wz-CoO(0001) with 5.7 bridging OH nm⁻², as a model of the native oxide on cobalt, MoCl5 adsorbed on a full inhibitor layer of acetylacetone (enol) (bound by Hacac + OH* → C5H7O2* + H2O; 2.8 per nm²), 1.40 nm² cell | r2SCAN+rVV10 (remark: a surface atom is drawn up, over an unknown barrier) | shortest distance from the molecule's Cl to the surface's Co: 2.35 Å | shortest distance from the molecule's Mo to the surface's O: 1.68 Å | height of the precursor's Mo above the undisturbed layer's top heavy atom: -0.2 Å | net Bader charge of the adsorbed molecule: -0.81 e
bare Co(0001) slab, MoCl5 adsorbed on a full inhibitor layer of (dimethylamino)trimethylsilane (bound by SiMe3(NMe2) → SiC5H14N* + ½ H2; 2.0 per nm²), less one molecule per cell,, 1.47 nm² cell | r2SCAN+rVV10 | shortest distance from the molecule's Cl to the surface's Co: 2.35 Å | shortest distance from the molecule's Mo to the surface's Co: 2.40 Å | height of the precursor's Mo above the undisturbed layer's top heavy atom: -3.1 Å | net Bader charge of the adsorbed molecule: -1.61 e